DFT results

r²SCAN+rVV10 run on a-Na2Si2O5, reaction Na-O + NH3 → Na-NH2 + H-O of one molecule with one Na-O bond, at one 2.28 Å bond picked as typical, with the attacked Na bonded to 5 O, and the leaving O to 1 Si and 3 Na at angles of 86°, 99° and 134° to the bond (remark: not checked against measurements; a learned potential made the glass; other bonds change too; the search is unsure in glasses with a metal; includes a lasting rearrangement of the glass) finished: energy of the molecule beside the bond before it reacts (relative to the free gas and the empty glass) = 0.06 eV
rev-vdW-DF2 on r²SCAN+rVV10 geometries run on amorphous SiBCN with 8% H (modelled as Si28B24N54C8H10), reaction Si-N + HBr → Si-Br + H-N of one molecule with one Si-N bond, at one 1.67 Å bond picked as typical, with the attacked Si bonded to 3 N and 1 C, and the leaving N to 3 Si at angles of 124° and 140° to the bond (remark: not checked against measurements; the glass is a bond-switching model; other bonds change too; this glass's gap and easiest reactions may be those of defects) finished: energy of the molecule beside the bond before it reacts (relative to the free gas and the empty glass) = 6.18 eV
r²SCAN+rVV10 run on a-ZrSiO4, reaction Zr-O + NH3 → Zr-NH2 + H-O of one molecule with one Zr-O bond, at one 1.93 Å bond picked for a low transition state and for a low product, with the attacked Zr bonded to 7 O, and the leaving O to 2 Zr at an angle of 116° to the bond (remark: not checked against measurements; a learned potential made the glass; other bonds change too; the search is unsure in glasses with a metal) finished: energy of the molecule beside the bond before it reacts (relative to the free gas and the empty glass) = -0.83 eV
rev-vdW-DF2 on r²SCAN+rVV10 geometries run on Si30C10O55H30 supercell representing OSG (SiCOH) with 1 terminal methyl per 3 Si, reaction Si-O + CH3OH → Si-OCH3 + H-O of one molecule with one Si-O bond, at one 1.62 Å bond picked for a low transition state, with the attacked Si bonded to 4 O, and the leaving O to 2 Si at an angle of 122° to the bond (remark: not checked against measurements; the glass is a bond-switching model) finished: energy of the molecule beside the bond before it reacts (relative to the free gas and the empty glass) = -0.58 eV
rev-vdW-DF2 on r²SCAN+rVV10 geometries run on a-GeSe2, reaction Se-Se + H2 → Se-H + H-Se of one molecule with one Se-Se bond, at one 2.31 Å bond picked for a low transition state and for a low product, with the attacked Se bonded to 1 Se and 1 Ge, and the leaving Se to 1 Se and 1 Ge at an angle of 100° to the bond (remark: not checked against measurements; a learned potential made the glass) finished: energy of the molecule beside the bond before it reacts (relative to the free gas and the empty glass) = -0.11 eV
rev-vdW-DF2 on r²SCAN+rVV10 geometries run on amorphous InGaZnO4, reaction Zn-O + H2S → Zn-SH + H-O of one molecule with one Zn-O bond, at one 1.97 Å bond picked for a low transition state and for a low product, with the attacked Zn bonded to 4 O, and the leaving O to 2 Zn and 2 In at angles of 84°, 113° and 166° to the bond (remark: not checked against measurements; a learned potential made the glass; other bonds change too; the search is unsure in glasses with a metal) finished: energy of the molecule beside the bond before it reacts (relative to the free gas and the empty glass) = 1.19 eV
r²SCAN on r²SCAN+rVV10 geometries run on amorphous SiOCN with 11% H (modelled as Si40O40N18C10H14), reaction Si-N + HBr → Si-Br + H-N of one molecule with one Si-N bond, at one 1.69 Å bond picked for a low transition state, with the attacked Si bonded to 2 O and 2 N, and the leaving N to 1 H and 2 Si at angles of 117° and 135° to the bond (remark: not checked against measurements; the glass is a bond-switching model) finished: energy of the molecule beside the bond before it reacts (relative to the free gas and the empty glass) = -0.15 eV
rev-vdW-DF2 on r²SCAN+rVV10 geometries run on a-GeS2, reaction Ge-S + NH3 → Ge-NH2 + H-S of one molecule with one Ge-S bond, at one 2.22 Å bond picked as typical, with the attacked Ge bonded to 4 S, and the leaving S to 2 Ge at an angle of 100° to the bond (remark: not checked against measurements; a learned potential made the glass; other bonds change too) finished: energy of the molecule beside the bond before it reacts (relative to the free gas and the empty glass) = -0.02 eV
PBE0-D3(BJ) on r²SCAN+rVV10 geometries run on amorphous As2Se3, reaction As-As + HCl → As-Cl + H-As of one molecule with one As-As bond, at one 2.55 Å bond picked for a low transition state, with the attacked As bonded to 2 Se and 1 As, and the leaving As to 1 Se and 2 As at angles of 85° and 101° to the bond (remark: not checked against measurements; a learned potential made the glass) finished: energy of the molecule beside the bond before it reacts (relative to the free gas and the empty glass) = -0.55 eV
PBE0-D3(BJ) on r²SCAN+rVV10 geometries run on borosilicate glass with a 4:15 molar ratio of boron to silicon (model composition Si30B8O72), reaction Si-O + HCl → Si-Cl + H-O of one molecule with one Si-O bond, at one 1.63 Å bond picked for a low product, with the attacked Si bonded to 4 O, and the leaving O to 1 B and 1 Si at an angle of 137° to the bond (remark: not checked against measurements; the glass is a bond-switching model) finished: energy of the molecule beside the bond before it reacts (relative to the free gas and the empty glass) = 0.67 eV
PBE0-D3(BJ) on r²SCAN+rVV10 geometries run on a-CaMgSi2O6, reaction Si-O + NH3 → Si-NH2 + H-O of one molecule with one Si-O bond, at one 1.62 Å bond picked for a low transition state, with the attacked Si bonded to 4 O, and the leaving O to 1 Si, 2 Mg and 1 Ca at angles of 77°, 96° and 147° to the bond (remark: not checked against measurements; a learned potential made the glass; other bonds change too; the search is unsure in glasses with a metal) finished: energy of the molecule beside the bond before it reacts (relative to the free gas and the empty glass) = -0.51 eV
r²SCAN on r²SCAN+rVV10 geometries run on a-HfSiO4, reaction Hf-O + H2S → Hf-SH + H-O of one molecule with one Hf-O bond, at one 2.06 Å bond picked as typical, with the attacked Hf bonded to 6 O, and the leaving O to 3 Hf at angles of 111° and 115° to the bond (remark: not checked against measurements; a learned potential made the glass; other bonds change too; the search is unsure in glasses with a metal) finished: energy of the molecule beside the bond before it reacts (relative to the free gas and the empty glass) = 1.19 eV
r²SCAN on r²SCAN+rVV10 geometries run on silicon-rich hydrogenated amorphous silicon nitride (SiN:H) with 13% H (modelled as Si52N56H16), reaction Si-Si + H2 → Si-H + H-Si of one molecule with one Si-Si bond, at one 2.37 Å bond picked as typical, with the attacked Si bonded to 2 N and 2 Si, and the leaving Si to 1 H, 2 N and 1 Si at angles of 100°, 114° and 119° to the bond (remark: not checked against measurements; the glass is a bond-switching model) finished: energy of the molecule beside the bond before it reacts (relative to the free gas and the empty glass) = -0.01 eV
PBE0-D3(BJ) on r²SCAN+rVV10 geometries run on porous OSG (SiCOH) network of composition Si27C18O45H54 with three Si atoms for every two methyl groups, reaction Si-CH3 + CH3OH → Si-OCH3 + CH4 of one molecule with one Si-CH3 bond, at one 1.84 Å bond picked for a low transition state, with the attacked Si bonded to 3 O and 1 C, and the leaving C to 3 H and 1 Si at angles of 111°, 111° and 112° to the bond (remark: not checked against measurements; the glass is a bond-switching model) finished: energy of the molecule beside the bond before it reacts (relative to the free gas and the empty glass) = -0.57 eV
rev-vdW-DF2 on r²SCAN+rVV10 geometries run on densified amorphous SiO2 network, reaction Si-O + H2 → Si-H + H-O of one molecule with one Si-O bond, at one 1.65 Å bond picked for a low product, with the attacked Si bonded to 4 O, and the leaving O to 2 Si at an angle of 124° to the bond (remark: not checked against measurements; the glass is a bond-switching model) finished: energy of the molecule beside the bond before it reacts (relative to the free gas and the empty glass) = 0.24 eV
PBE0-D3(BJ) on r²SCAN+rVV10 geometries run on a-Hf2Si2O5N2, reaction Hf-N + H2 → Hf-H + H-N of one molecule with one Hf-N bond, at one 2.41 Å bond picked as typical, with the attacked Hf bonded to 5 O and 3 N, and the leaving N to 2 Si and 2 Hf at angles of 90°, 97° and 129° to the bond (remark: not checked against measurements; a learned potential made the glass; the search is unsure in glasses with a metal) finished: energy of the molecule beside the bond before it reacts (relative to the free gas and the empty glass) = 0.40 eV
r²SCAN+rVV10 run on a-SiOC (9 at.% C, H-free, Si42C10O64 supercell), reaction Si-O + H2S → Si-SH + H-O of one molecule with one Si-O bond, at one 1.67 Å bond picked for a low transition state and for a low product, with the attacked Si bonded to 4 O, and the leaving O to 2 Si at an angle of 133° to the bond (remark: not checked against measurements; the glass is a bond-switching model) finished: energy of the molecule beside the bond before it reacts (relative to the free gas and the empty glass) = -0.47 eV
r²SCAN on r²SCAN+rVV10 geometries run on a-GeSe, reaction Ge-Ge + HCl → Ge-Cl + H-Ge of one molecule with one Ge-Ge bond, at one 2.5 Å bond picked as typical, with the attacked Ge bonded to 3 Se and 1 Ge, and the leaving Ge to 4 Ge at angles of 82°, 107° and 112° to the bond (remark: not checked against measurements; a learned potential made the glass) finished: energy of the molecule beside the bond before it reacts (relative to the free gas and the empty glass) = 0.82 eV
r²SCAN+rVV10 run on organosilicate glass (SiCOH) with one methyl group to each Si (modelled as Si22C22O33H66), reaction Si-CH3 + HBr → Si-Br + CH4 of one molecule with one Si-CH3 bond, at one 1.85 Å bond picked for a low transition state, with the attacked Si bonded to 2 O and 2 C, and the leaving C to 3 H and 1 Si at angles of 111°, 111° and 113° to the bond (remark: not checked against measurements; the glass is a bond-switching model) finished: energy of the molecule beside the bond before it reacts (relative to the free gas and the empty glass) = -0.32 eV
rev-vdW-DF2 on r²SCAN+rVV10 geometries run on Si40C44H60 model of a-SiC:H at 42 at% H, reaction Si-H + H2S → Si-SH + H2 of one molecule with one Si-H bond, at one 1.49 Å bond picked for a low transition state, with the attacked Si bonded to 1 H and 3 C, and the leaving H to 1 Si (remark: not checked against measurements; the glass is a bond-switching model) finished: energy of the molecule beside the bond before it reacts (relative to the free gas and the empty glass) = 0.03 eV
r²SCAN+rVV10 run on amorphous SiO2 containing one OH for every six silicon atoms (simulated as Si36O75H6), reaction Si-O + HBr → Si-Br + H-O of one molecule with one Si-O bond, at one 1.59 Å bond picked as typical, with the attacked Si bonded to 4 O, and the leaving O to 2 Si at an angle of 172° to the bond (remark: not checked against measurements; the glass is a bond-switching model) finished: energy of the molecule beside the bond before it reacts (relative to the free gas and the empty glass) = 0.46 eV
r²SCAN+rVV10 run on a-TiO2, reaction Ti-O + CH3OH → Ti-OCH3 + H-O of one molecule with one Ti-O bond, at one 1.95 Å bond picked as typical, with the attacked Ti bonded to 6 O, and the leaving O to 3 Ti at angles of 107° and 135° to the bond (remark: not checked against measurements; a learned potential made the glass; other bonds change too; the search is unsure in glasses with a metal) finished: energy of the molecule beside the bond before it reacts (relative to the free gas and the empty glass) = 2.76 eV
r²SCAN+rVV10 run on a-La2O3, reaction La-O + H2 → La-H + H-O of one molecule with one La-O bond, at one 2.39 Å bond picked for a low transition state and for a low product, with the attacked La bonded to 6 O, and the leaving O to 3 La at angles of 105° and 106° to the bond (remark: not checked against measurements; a learned potential made the glass; the search is unsure in glasses with a metal) finished: energy of the molecule beside the bond before it reacts (relative to the free gas and the empty glass) = 0.09 eV
r²SCAN+rVV10 run on amorphous Si4O5N2, reaction Si-O + HCl → Si-Cl + H-O of one molecule with one Si-O bond, at one 1.64 Å bond picked as typical, with the attacked Si bonded to 3 O and 1 N, and the leaving O to 2 Si at an angle of 117° to the bond (remark: not checked against measurements; a learned potential made the glass) finished: energy of the molecule beside the bond before it reacts (relative to the free gas and the empty glass) = 0.86 eV
rev-vdW-DF2 on r²SCAN+rVV10 geometries run on a-MgSiO3, reaction Si-O + H2 → Si-H + H-O of one molecule with one Si-O bond, at one 1.56 Å bond picked for a low transition state, with the attacked Si bonded to 4 O, and the leaving O to 1 Si and 1 Mg at an angle of 144° to the bond (remark: not checked against measurements; a learned potential made the glass; the search is unsure in glasses with a metal) finished: energy of the molecule beside the bond before it reacts (relative to the free gas and the empty glass) = -0.08 eV
rev-vdW-DF2 on r²SCAN+rVV10 geometries run on a-GeO2, reaction Ge-O + HBr → Ge-Br + H-O of one molecule with one Ge-O bond, at one 1.76 Å bond picked as typical, with the attacked Ge bonded to 4 O, and the leaving O to 2 Ge at an angle of 116° to the bond (remark: not checked against measurements; a learned potential made the glass) finished: energy of the molecule beside the bond before it reacts (relative to the free gas and the empty glass) = 0.08 eV
r²SCAN on r²SCAN+rVV10 geometries run on a-La2Si2O7, reaction Si-O + H2 → Si-H + H-O of one molecule with one Si-O bond, at one 1.64 Å bond picked for a low product, with the attacked Si bonded to 4 O, and the leaving O to 1 Si and 2 La at angles of 96° and 108° to the bond (remark: not checked against measurements; a learned potential made the glass; other bonds change too; the search is unsure in glasses with a metal) finished: energy of the molecule beside the bond before it reacts (relative to the free gas and the empty glass) = 0.31 eV
rev-vdW-DF2 on r²SCAN+rVV10 geometries run on amorphous ZnSnO3, reaction Zn-O + NH3 → Zn-NH2 + H-O of one molecule with one Zn-O bond, at one 1.92 Å bond picked for a low transition state, with the attacked Zn bonded to 4 O, and the leaving O to 2 Zn and 1 Sn at angles of 123° and 125° to the bond (remark: not checked against measurements; a learned potential made the glass; other bonds change too; the search is unsure in glasses with a metal) finished: energy of the molecule beside the bond before it reacts (relative to the free gas and the empty glass) = 0.32 eV
r²SCAN on r²SCAN+rVV10 geometries run on a-Ta3N5, reaction Ta-N + H2 → Ta-H + H-N of one molecule with one Ta-N bond, at one 2.2 Å bond picked for a low transition state, with the attacked Ta bonded to 6 N, and the leaving N to 4 Ta at angles of 96°, 98° and 160° to the bond (remark: not checked against measurements; a learned potential made the glass; the search is unsure in glasses with a metal) finished: energy of the molecule beside the bond before it reacts (relative to the free gas and the empty glass) = 0.59 eV
rev-vdW-DF2 on r²SCAN+rVV10 geometries run on amorphous sp²-BN, reaction B-N + H2S → B-SH + H-N of one molecule with one B-N bond, at one 1.41 Å bond picked for a low transition state, with the attacked B bonded to 3 N, and the leaving N to 3 B at angles of 112° and 123° to the bond (remark: not checked against measurements; the glass is a bond-switching model) finished: energy of the molecule beside the bond before it reacts (relative to the free gas and the empty glass) = -0.49 eV
r²SCAN on r²SCAN+rVV10 geometries run on borophosphosilicate glass with three B and two P to 14 Si (modelled as Si28B6P4O75), reaction Si-O + CH3OH → Si-OCH3 + H-O of one molecule with one Si-O bond, at one 1.63 Å bond picked for a low transition state, with the attacked Si bonded to 4 O, and the leaving O to 1 P and 1 Si at an angle of 151° to the bond (remark: not checked against measurements; the glass is a bond-switching model) finished: energy of the molecule beside the bond before it reacts (relative to the free gas and the empty glass) = -0.27 eV
r²SCAN on r²SCAN+rVV10 geometries run on Si36F8O68 model of FSG (SiOF) containing 7 atom % F, reaction Si-F + H2S → Si-SH + HF of one molecule with one Si-F bond, at one 1.58 Å bond picked for a low transition state, with the attacked Si bonded to 1 F and 3 O, and the leaving F to 1 Si (remark: not checked against measurements; the glass is a bond-switching model) finished: energy of the molecule beside the bond before it reacts (relative to the free gas and the empty glass) = -0.23 eV